trigonal LiNbO3, uniaxially strained by +0.5% along [1-100] by PBE -> mean ε_trans -0.126 %
InGa2N3 (P3m1, No. 156), uniaxially strained by -2.4% along [1-100] by PBEsol -> mean ε_trans 0.675 %
In3AlP2Sb2 (R3m, No. 160), uniaxially strained by -1% along [11-20] by PBEsol -> mean ε_trans 0.314 %
kesterite-type Cu2ZnSnS4, uniaxially strained by -2% along [001] by PBEsol -> mean ε_trans 0.796 %
NdFeNi4 (P-6m2, No. 187), uniaxially strained by -3.6% along [0001] by PBEsol -> mean ε_trans 1.556 %
Y2Ni3PCl (R3m, No. 160), uniaxially strained by -1% along [0001] by PBE -> mean ε_trans 0.394 %
Li2CuN (P3m1, No. 156), uniaxially strained by +4.5% along [11-20] by PBEsol -> mean ε_trans -0.820 %
α-NaS (P-62m, No. 189), uniaxially strained by +2% along [11-20] by PBEsol -> mean ε_trans -0.479 %